DFT results

* α-cristobalite SiO2(101) with 4.9 Q³ silanols/nm², O atom (in C12H14O3Y; bonded to O and C; one of 2 alike) of the adsorbed product of the step O-Y(MeCp)2* + O3 → O-Y(MeCp)(MeCpO3)* (earlier: Y(MeCp)3 binds at O-H and loses MeCp as MeCpH), coverage 0.61 per nm²: r2SCAN on r2SCAN+rVV10 geometries (remark: the product may have lower forms; less sure, as electrons probably drifted into a level that the hole pulls down) Bader charge on O in the core-hole state, including the charge of the hole -0.28 e, ΔN_Bader of the adsorbate (core-hole state minus ground state, overestimates charge transfer) 0.07
* monoclinic hafnium(IV) oxide, F–Ca complex (FO–CaHf), charge 0, spin 1/2, on the O site with 3 Hf at a mean 2.08 Å, about C1 symmetry, nucleus: O with 2 Hf at 2.04 to 2.12 Å, 1 O at 2.13 Å and 1 Ca at 2.35 Å, with the most spin: r2SCAN on HSE06 geometries (remark: this charge is never the stable one) ¹⁷O quadrupole coupling constant -9.70 MHz, Voronoi spin population of the atom 0.574 electrons
* (0001)-oriented beta-Si3N4 with surface concentrations of 6.0 NH2/nm2 and 6.0 NH/nm2, reaction N-H* + Si(NCO)4 → N-Si(NCO)3* + HNCO (first ligand exchange), 1.50 nm² cell: r2SCAN+rVV10 calculated pre-reaction bandgap of the thin slab with surface states included 3.70 eV, calculated thin-slab band gap including surface states after the reaction and removal of any gaseous product 3.92 eV
* Mo(110), with half a layer of O in threefold hollows (2×1), C atom (in C6H18HfN3; bonded to 3 H and N; one of 6 alike) of reacted Hf(NMe2)4 (split into C6H18HfN3 (on Mo and O) and C2H6N (on Mo)), coverage 0.89 per nm²: RPBE ΔSCF on r2SCAN+rVV10 geometries (remark: not checked against measurements; other products may be lower) core-level C 1s binding-energy shift (relative to C bonded to 3 H and N in gaseous Hf(NMe2)4, a mean over 8 such atoms, after adding the adsorbate-free surface's work function) -0.68 eV